Calculated properties

perovskite CaZrO3, (001) film at +3% biaxial strain, space group Cc, pseudocubic axes a ≤ b, single domain at 0 K and fixed strain; r2SCAN+rVV10 with PBEsol's Born charges and ε∞ (remark: not checked against measurements; r2SCAN+rVV10 missed a lab check of how strain shifts anatase's soft mode); polarisation response to a 1 MV/cm field normal to the film, in the more polarisable sense: 1.79 μC cm⁻²; stored energy density at an out-of-plane field of 1 MV/cm in the softer direction: 0.89 J/cm³
perovskite SrTiO₃ with 3 Sr replaced by Ba in a supercell of 4 formula units, lowest arrangement found, (001) film at -3% biaxial strain, space group P4mm, pseudocubic axes a ≤ b, single domain at 0 K and fixed strain; r2SCAN+rVV10 with PBEsol's Born charges and ε∞ (remark: this method missed its lab check; for one orientation of the dopants; the cell is polar, so this may be a frozen ferroelectric's response; r2SCAN+rVV10 missed a lab check of how strain shifts anatase's soft mode; omits the quantum motion that keeps real SrTiO3 non-polar); polarisation response to a 1 MV/cm field normal to the film, in the more polarisable sense: 1.82 μC cm⁻²; stored energy density at an out-of-plane field of 1 MV/cm in the softer direction: 0.92 J/cm³
TiO₂ in the rutile structure with Al on 2 of the Ti sites and 1 O site left vacant in 16 formula units, lowest arrangement found, (110) film strained 50% of the way to the lattice of MoO2, space group Cm, the ideal rutile cell's axes a ≤ b, single domain at 0 K and fixed strain; LDA (remark: the same calculation in r2SCAN+rVV10 missed its lab check; the rutile cell can't hold a distortion that may lower it; for one orientation of the dopants; the cell is polar, so this may be a frozen ferroelectric's response; r2SCAN+rVV10 missed a lab check of how strain shifts anatase's soft mode; undoped rutile TiO2 comes out much too soft); polarisation response to a 1 MV/cm field normal to the film, in the more polarisable sense: 4.59 μC cm⁻²; stored energy density at an out-of-plane field of 1 MV/cm in the softer direction: 2.26 J/cm³
perovskite SrTiO3 with 3 Ba for Sr in 4 formula units, lowest arrangement found, (001) film clamped to the lattice of SrMoO3, space group Pm, pseudocubic axes a ≤ b, single domain at 0 K and fixed strain; r2SCAN+rVV10 with PBEsol's Born charges and ε∞ (remark: this method missed its lab check; for one orientation of the dopants; the cell is polar, so this may be a frozen ferroelectric's response; r2SCAN+rVV10 missed a lab check of how strain shifts anatase's soft mode; omits the quantum motion that keeps real SrTiO3 non-polar); polarisation response to a 1 MV/cm field normal to the film, in the more polarisable sense: 4.99 μC cm⁻²; stored energy density at an out-of-plane field of 1 MV/cm in the softer direction: 2.70 J/cm³